Simulation summary

FrK3Br4 (Cmmm, no. 65), on the lattice of FrK3Cl4
functional: GGA-PBEsol
lowest optical phonon at the zone centre (negative if imaginary): 21.54 cm⁻¹

cesium hydride (R3m, no. 160)
functional: GGA-PBEsol
lowest optical phonon at the zone centre (negative if imaginary): 36.70 cm⁻¹
mean electronic relative permittivity: 3.334
long-wavelength refractive index (mean over directions): 1.826
birefringence (extraordinary less ordinary index): 0.047
experiment: CsH (Fm-3m): refractive index 1.28 (at 589 nm)

MoNi2Al (P4/mmm, no. 123)
functional: HSE
lowest optical phonon at the zone centre (negative if imaginary): 157.3 cm⁻¹

CsRbCd2P2 (P4mm, no. 99), +0.8% biaxial strain in the (001) plane
functional: PET-MAD-S 1.6+D3(BJ) (machine-learned potential)
lowest optical phonon at the zone centre (negative if imaginary): 65.61 cm⁻¹

CdPbGeO4 (Pmc21, no. 26), +1.6% biaxial strain in the (100) plane, other dimensions held
functional: r²SCAN
lowest optical phonon at the zone centre (negative if imaginary): 62.95 cm⁻¹

SrCd3S4 (P4/mmm, no. 123)
functional: GGA-PBEsol
lowest optical phonon at the zone centre (negative if imaginary): 33.97 cm⁻¹

V2WMo (Fm-3m, no. 225), at 6 GPa
functional: HSE
lowest optical phonon at the zone centre (negative if imaginary): 193.4 cm⁻¹

Rb2TeCl4I2 (I4/mmm, no. 139), at 4.5 GPa
functional: r²SCAN+D3(BJ)-ATM
lowest optical phonon at the zone centre (negative if imaginary): -51.29 cm⁻¹
mean electronic relative permittivity: 4.734
long-wavelength refractive index (mean over directions): 2.176
birefringence (extraordinary less ordinary index): 0.372

TaRuRhGa (F-43m)
functional: DFT-LDA
lowest optical phonon at the zone centre (negative if imaginary): 155.0 cm⁻¹

Cs2Cd2SnTe4 (C2/m, no. 12), -1% uniaxial strain along [100]
functional: GGA-PBEsol
lowest optical phonon at the zone centre (negative if imaginary): 35.44 cm⁻¹
mean electronic relative permittivity: 8.321
long-wavelength refractive index (mean over directions): 2.885

Cd3Zn2Se3STe (Cm, no. 8), +2% uniaxial strain along [010], other dimensions held
functional: GGA-PBEsol
lowest optical phonon at the zone centre (negative if imaginary): 33.41 cm⁻¹

BSiPN4 (R3, no. 146)
functional: GGA-PBEsol
lowest optical phonon at the zone centre (negative if imaginary): 184.2 cm⁻¹
mean lattice thermal conductivity at 300 K: 29.93 W/(m K)
lattice thermal conductivity across the c axis at 300 K: 30.81 W/(m K)
lattice thermal conductivity along the c axis at 300 K: 28.16 W/(m K)
mean lattice thermal conductivity at 300 K with a single isotope of each element: 30.18 W/(m K)

Rb3Al2GaBi3H3 (R3, no. 146), +3% uniaxial strain along [1-100]
functional: r²SCAN
lowest optical phonon at the zone centre (negative if imaginary): 47.18 cm⁻¹

In7P6Sb (R3m), +3% shear strain between [1-100] and [11-20]
functional: GGA-PBEsol
lowest optical phonon at the zone centre (negative if imaginary): 24.04 cm⁻¹

cubic boron arsenide (F-43m, no. 216), +3% uniaxial strain along [001]
functional: HSE
lowest optical phonon at the zone centre (negative if imaginary): 701.7 cm⁻¹

AgScSnS4 (Imma, no. 74)
functional: PET-OMAD-S (machine-learned potential)
lowest optical phonon at the zone centre (negative if imaginary): 58.99 cm⁻¹
mean lattice thermal conductivity at 300 K: 2.238 W/(m K)
mean lattice thermal conductivity at 300 K with a single isotope of each element: 2.246 W/(m K)

CuO2F6 (P-1, no. 2), at 1 GPa
functional: rVV10
lowest optical phonon at the zone centre (negative if imaginary): 55.78 cm⁻¹

VRhSn (F-43m, no. 216)
functional: r²SCAN
lowest optical phonon at the zone centre (negative if imaginary): 198.8 cm⁻¹
mean lattice thermal conductivity at 300 K: 13.62 W/(m K)
mean lattice thermal conductivity at 300 K with a single isotope of each element: 14.05 W/(m K)

LaSb2O4I (P4/mmm)
functional: SevenNet-0 (machine-learned potential)
lowest optical phonon at the zone centre (negative if imaginary): 32.38 cm⁻¹

YCo2Ge2 (I4/mmm, no. 139), +3% biaxial strain in the (001) plane, other dimensions held
functional: HSE
lowest optical phonon at the zone centre (negative if imaginary): 130.3 cm⁻¹

SrCa2As2 (P-3m1, no. 164), -2.4% biaxial strain in the (0001) plane
functional: r²SCAN
lowest optical phonon at the zone centre (negative if imaginary): 98.25 cm⁻¹
mean electronic relative permittivity: 6.379
long-wavelength refractive index (mean over directions): 2.526
birefringence (extraordinary less ordinary index): 0.069

InGa3N4 (R3m, no. 160), +0.75% shear strain between [1-100] and [11-20]
functional: SevenNet-0 (machine-learned potential)
lowest optical phonon at the zone centre (negative if imaginary): 76.59 cm⁻¹

Al6Si5 (R-3c, no. 167), -2.4% biaxial strain in the (0001) plane, other dimensions held
functional: GGA-PBEsol
lowest optical phonon at the zone centre (negative if imaginary): 46.22 cm⁻¹

CdHg2ZnTe4 (P-4m2), -1% biaxial strain in the (110) plane
functional: r²SCAN
lowest optical phonon at the zone centre (negative if imaginary): 22.00 cm⁻¹

TiGeO4 (I-4m2), -2.4% biaxial strain in the (110) plane
functional: SevenNet-l3i5 (machine-learned potential)
lowest optical phonon at the zone centre (negative if imaginary): 157.7 cm⁻¹

Ba2IrZnO6 (Fm-3m, no. 225), at 6 GPa
functional: MACE-MPA-0 (machine-learned potential)
remark: not the ground state
lowest optical phonon at the zone centre (negative if imaginary): 97.05 cm⁻¹

K3Ta2BiO9 (P-3m1, no. 164)
functional: HSE
lowest optical phonon at the zone centre (negative if imaginary): 136.8 cm⁻¹

stannite CuZn2InS4 (I-42m), +2.4% uniaxial strain along [110], other dimensions held
functional: PET-MAD-S 1.6 (machine-learned potential)
lowest optical phonon at the zone centre (negative if imaginary): 78.96 cm⁻¹

Li2CdSnBr6 (R3, no. 146), +1.5% biaxial strain in the (10-10) plane, other dimensions held
functional: r²SCAN
lowest optical phonon at the zone centre (negative if imaginary): 45.80 cm⁻¹

IGZO (Imma, no. 74)
functional: r²SCAN
lowest optical phonon at the zone centre (negative if imaginary): 91.42 cm⁻¹
mean lattice thermal conductivity at 300 K: 13.94 W/(m K)
mean lattice thermal conductivity at 300 K with a single isotope of each element: 14.06 W/(m K)

ScAgS2 (P-3m1, no. 164)
functional: GGA-PBEsol
lowest optical phonon at the zone centre (negative if imaginary): 52.18 cm⁻¹

Cu3Ni3Sn2 (Fmmm, no. 69), -3% biaxial strain in the (100) plane
functional: GGA-PBEsol
lowest optical phonon at the zone centre (negative if imaginary): 75.23 cm⁻¹